Pt2CuAgGa4 (Pm) was studied in r²SCAN, where its mean atomic volume equals 16.0 Å³/atom. Within r2SCAN+rVV10, Ta2Sn2S7Se (P3m1) (+1.5% shear strain between [11-20] and [1-100]) is found to have a DOS within ~0.4 eV of E_F of 0.302 states/eV per atom, a strain energy E_s of 0.823 meV/atom and a shear stress σ_s of 0.827 GPa. Within HSE06, Ga4In3N7 (R3m) is found to have a formation enthalpy of 0.14 eV/atom. Within PBEsol, CoPd3In2 (Cm) is found to have a DOS within ~0.4 eV of E_F of 0.754 states/eV per atom, a spin polarization ratio near the Fermi energy of -46.70 % and a max. atomic spin moment m_s of 1.515 μ_B. Within r²SCAN, SrAg6F8 (R-3) is found to have a formation enthalpy of -1.73 eV/atom. Within SCAN, GaAlPAs (Cm) (on the lattice of InAlPAs) is found to have a calculated E_g (direct) of 1.132 eV. AuSbO2 (R-3m) (-3% biaxial strain in the (0001) plane) was studied in SCAN (remark: doubtful: the gap is so narrow that the bands may be crossed or inverted), where its calculated energy band gap equals 0.04 eV. Within HSE06, MgLuNi2P2 (P-3m1) is found to have a DOS within ~0.2 eV of E_F of 0.221 states/eV per atom. Within HSE06, LuAsO4 (P4/nbm) is found to have a calculated E_g (direct) of 5.077 eV. cassiterite (SnO2) was studied in MACE-MPA-0 (machine-learned potential), where its total energy with respect to the Pbcn structure equals -15.34 meV/atom. Within AM05, ScGaAl2N4 (Cm) (remark: doubtful: it includes the strain energy of another functional's geometry) is found to have an E − E(Pm order, 46% unlike pairs) of -2.169 meV/atom. K2MgCl2Br2 (I4/mmm) was studied in PBEsol, where its harmonic average of the effective mass of holes over crystal directions equals 1.685 m0. K2SnAs2 (Ibam) was studied in PBEsol+D3, where its electron effective mass m* equals 0.16 m0. Within PBEsol, Li3RhH6 (C2/m) is found to have an electron effective mass m* of 0.91 m0. Within LAK, AgSn2Te3 (Immm) is found to have a DOS within ~0.2 eV of E_F of 0.362 states/eV per atom. Within SCAN, CsKSe (P4/nmm) is found to have an electron effective mass m* of 0.29 m0. Y2Ni8SiGe (Immm) (+2% biaxial strain in the (001) plane) was studied in SCAN+rVV10, where its DOS within ~0.4 eV of E_F equals 0.634 states/eV per atom. Within HSE06, FeAsO4 (C2) is found to have a calculated energy band gap of 4.41 eV. Ga2Al4P5As (P3m1) was studied in PBEsol, where its elastic stiffness c13 equals 42.98 GPa, its elastic stiffness c33 equals 164.8 GPa, its elastic stiffness c44 equals 41.00 GPa, its median optical transition energy E_med equals 4.453 eV, its isotropic Poisson ratio (VRH) equals 0.264 and its empirically estimated Vickers hardness equals 7.060 GPa. Within r²SCAN, H4Hg2N2BrCl (Pmm2) (-1.2% biaxial strain in the (001) plane) is found to have a mean atomic volume of 16.0 Å³/atom. Within PBE+U, ScV3CoO8 (Cc) is found to have a lattice constant a of 5.945 Å, a lattice parameter b of 10.39 Å, a lattice parameter c of 9.627 Å and a conventional-cell β of 90.60 deg. Sr3Ru2O7 (I4/mmm) (+1.8% shear strain between [110] and [001]) was studied in PBEsol, where its DOS within ~0.4 eV of E_F equals 0.472 states/eV per atom, its spin polarization ratio near the Fermi energy equals -14.22 %, its max. atomic spin moment m_s equals 0.995 μ_B, its strain energy E_s equals 0.821 meV/atom and its shear stress σ_s equals 1.142 GPa. CaVI4 (P2/m) was studied in PBEsol+DMFT, where its max. long-lived d moment (PM state) equals 3.019 μ_B and its largest unscreened (instantaneous) d-shell local moment equals 3.102 μ_B. Within r2SCAN+rVV10, HfTe2 (P63/mmc) (remark: doubtful: it includes the strain energy of another functional's geometry) is found to have a formation enthalpy of -0.83 eV/atom. Within r²SCAN, Zr4WC4 (I4/m) is found to have a DOS within ~0.2 eV of E_F of 0.388 states/eV per atom, a G_H of 144.9 GPa, a Young's modulus (Voigt–Reuss–Hill average) of 353.7 GPa, an elastic stiffness c11 of 442.1 GPa, an elastic stiffness c12 of 105.0 GPa and an elastic stiffness c13 of 100.5 GPa. Within PBEsol, CsBH2F2 (P-4m2) (Pmm2 order with 0% unlike pairs) is found to have a mean atomic volume of 17.5 Å³/atom. Within SCAN, Mg7Ga (P-6m2) is found to have a mean atomic volume of 21.3 Å³/atom. C15H26O3S (P1) was studied in MGGAC, where its calculated E_g (direct) equals 5.037 eV. LiYbCu2P2 (P-3m1) was studied in PBEsol, where its formation enthalpy equals -0.77 eV/atom. W2Mo2Ni (P1) was studied in MS-PBEl (remark: doubtful: it includes the strain energy of another functional's geometry), where its formation enthalpy equals 0.19 eV/atom. MgNi5Sn (P4/mmm) (on the lattice of MgPd5Sn) was studied in PBEsol+SOC, where its DOS within ~0.2 eV of E_F equals 1.302 states/eV per atom, its max. atomic spin moment m_s equals 0.361 μ_B and its highest atom-resolved orbital moment m_L in absolute value equals 0.039 μ_B. CaTi2O4-type Fe3O4 (at 15 GPa) was studied in vdW-DF (remark: not the ground state), where its calculated energy band gap equals 0.00 eV.